formula & symmetry & case & method & remark & result \\
\hline
Co$_2$B$_2$O$_5$ & P-1 & - & r2SCAN+rVV10 & - & maximum local spin moment 2.657 μB \\
Rh$_2$PdSb & I4/mmm & Pt substitutional on Rh (PtRh), 1/16 substitution & DFT-r2SCAN & - & lattice parameter along the a axis 4.159 Å; unit-cell edge length c 7.165 Å; doped-site bond distance d$_{avg}$, averaged over the 12 nearest neighbours 2.825 Å; relative change in volume per atom 0.393 % \\
SrRh2P2 & P3221 & neutral Rh interstitial, 30-atom cell, from the pure elements & DFT-HSE06 & doubtful: it includes the strain energy of another functional's geometry & energy of formation 0.93 eV \\
Mg$_3$Zr$_4$ & P6$_3$/m & (0001) surface plane, film thickness 12.4 Å & DFT-PBEsol & - & N(E) within ~0.2 eV of E$_F$ 1.054 states/eV per atom \\
Sc$_3$Pt$_2$Sn$_3$ & P-62m & (10-10) surface plane, film thickness 19.3 Å & DFT-HSE06 & - & N(E) within ~0.2 eV of E$_F$ 0.379 states/eV per atom \\
SrMg$_6$Al$_2$ & P4/mmm & - & HSE12 & - & N(E) within ~0.4 eV of E$_F$ 0.299 states/eV per atom \\
Hf$_2$ZrTaSi$_2$ & Fmm2 & (110) surface plane, film thickness 6.7 Å & DFT-HSE06 & doubtful: it includes the strain energy of another functional's geometry & surface formation energy 2.54 J/m^2 \\
Cd$_2$HgTe$_3$ & Cmc2$_1$ & - & DFT-r2SCAN & - & Debye temperature Θ$_D$ from the average sound velocity 149.5 K \\
ScSbS$_3$ & C2/m & - & HSE06+D3(BJ) & - & calculated E$_{gap}$ 1.04 eV \\
MgPt$_2$Ga & P6$_3$/mmc & - & OFR2 & - & N(E) within ~0.4 eV of E$_F$ 0.388 states/eV per atom \\
PdNi3Ga3Al & R3 & - & DFT-r2SCAN & - & lattice parameter along the a axis 6.593 Å; unit-cell edge length c 8.180 Å \\
CuZnBi & F-43m & (110) surface plane, film thickness 6.6 Å & r2SCAN+SOC & - & calculated E$_{gap}$ 0.00 eV \\